Simulation summary

Crystal  Space group  System  Method  Calculated band gap E$_{g}$ [eV]
Ni$_{8}$CuAg  #83  on the lattice of Pt8CuAg  DFT (r2SCAN)  0.00